DFT results

## TaC (tantalum carbide) (Fm-3m), dissolved Ru, rich limits set by the pure elements or spontaneous vacancies, ignoring other compounds
r²SCAN results
remark: not checked against measurements
Ta-rich equilibrium activation enthalpy of interstitial diffusion, with its most stable site as the zero of energy: 7.76 eV
C-rich equilibrium activation enthalpy of interstitial diffusion, with its most stable site as the zero of energy: 8.39 eV

## HfC (hafnium carbide) (Fm-3m), dissolved Cu, rich limits set by the pure elements or spontaneous vacancies, ignoring other compounds
PBEsol on r2SCAN geometries results
remark: not checked against measurements
Hf-rich equilibrium activation enthalpy of interstitial diffusion, with its most stable site as the zero of energy: 4.93 eV
C-rich equilibrium activation enthalpy of interstitial diffusion, with its most stable site as the zero of energy: 3.72 eV

## TaSi2 (tantalum silicide) (P6222), dissolved Pt, rich limits set by the pure elements or spontaneous vacancies, ignoring other compounds
PBEsol on r2SCAN geometries results
remark: not checked against measurements
Ta-rich equilibrium activation enthalpy of interstitial diffusion, with its most stable site as the zero of energy: 4.75 eV
Si-rich equilibrium activation enthalpy of interstitial diffusion, with its most stable site as the zero of energy: 4.39 eV

## HfN (Fm-3m), dissolved Li, rich limits set by the pure elements or spontaneous vacancies, ignoring other compounds
PBEsol on r2SCAN geometries results
remark: not checked against measurements
Hf-rich equilibrium activation enthalpy of interstitial diffusion, with its most stable site as the zero of energy: 5.82 eV
N-rich equilibrium activation enthalpy of interstitial diffusion, with its most stable site as the zero of energy: 7.72 eV

## MoSi2 (molybdenum silicide) (I4/mmm), dissolved Ge, rich limits set by the pure elements or spontaneous vacancies, ignoring other compounds
PBEsol on r2SCAN geometries results
remark: not checked against measurements; may not be converged with the cell's size; a lower, disordered structure isn't counted; this route is in doubt
Mo-rich equilibrium activation enthalpy of interstitial diffusion, with its most stable site as the zero of energy: 6.89 eV
Si-rich equilibrium activation enthalpy of interstitial diffusion, with its most stable site as the zero of energy: 5.99 eV

## TiSi2 (titanium silicide) (Fddd), dissolved Co, rich limits set by the pure elements or spontaneous vacancies, ignoring other compounds
optB86b-vdW on r2SCAN geometries results
remark: not checked against measurements
Ti-rich equilibrium activation enthalpy of interstitial diffusion, with its most stable site as the zero of energy: 1.95 eV
Si-rich equilibrium activation enthalpy of interstitial diffusion, with its most stable site as the zero of energy: 2.43 eV

## Ti2N (titanium nitride) (P42/mnm), dissolved Ta, rich limits set by the pure elements or spontaneous vacancies, ignoring other compounds
r²SCAN results
remark: not checked against measurements
Ti-rich equilibrium activation enthalpy of interstitial diffusion, with its most stable site as the zero of energy: 6.62 eV
N-rich equilibrium activation enthalpy of interstitial diffusion, with its most stable site as the zero of energy: 8.82 eV

## WSi2 (I4/mmm), dissolved Ag, rich limits set by the pure elements or spontaneous vacancies, ignoring other compounds
PBEsol on r2SCAN geometries results
remark: not checked against measurements; may not be converged with the cell's size; this route is in doubt
W-rich equilibrium activation enthalpy of interstitial diffusion, with its most stable site as the zero of energy: 7.67 eV
Si-rich equilibrium activation enthalpy of interstitial diffusion, with its most stable site as the zero of energy: 7.26 eV